DFT results

We ran G0W0 from r2SCAN on double perovskite Ba₂LuNbO₆ and found that its least direct gap by G0W0 from r2SCAN is 4.87 eV and its excess of the least direct gap over the band gap by G0W0 from r2SCAN is 0.00 eV. When La₂GeI₂ [R-3m] (start: r²SCAN) is calculated with G0W0 from r2SCAN, the least direct gap by G0W0 from r2SCAN is 0.78 eV and the excess of the least direct gap over the band gap by G0W0 from r2SCAN is 0.05 eV. When lanthanum diarsenide [Cc] (start: r²SCAN) is calculated with G0W0 from r2SCAN, the least direct gap by G0W0 from r2SCAN is 1.39 eV and the excess of the least direct gap over the band gap by G0W0 from r2SCAN is 0.29 eV. We ran G0W0 from r2SCAN on CsNaAc₂O₄ [R3m] and found that its least direct gap by G0W0 from r2SCAN is 4.81 eV and its excess of the least direct gap over the band gap by G0W0 from r2SCAN is 0.31 eV.